SrYPd2 (space group Pm)
functional: PET-MAD-S 1.6 (machine-learned potential)
energy relative to the composition-weighted average of YPd and SrPd in their Cmcm forms: 54.19 meV/atom

monoclinic SrY3Pd4 (space group Cm, no. 8)
functional: optB88-vdW
remark: doubtful: it includes the strain energy of another functional's geometry
energy relative to the composition-weighted average of YPd and SrPd in their Cmcm forms: 36.26 meV/atom